Calculated properties

* tetragonal-phase HfO2 with space group P42/nmc, clamped to the polar phase's (001) plane at -1% biaxial strain, in its own lowest orientation: DFT (PBEsol) (remark: not checked against measurements) shortest lattice parameter of the pseudocubic cell 4.968 angstrom, middle pseudocubic lattice parameter 5.065 angstrom, max(apc, bpc, cpc) 5.176 angstrom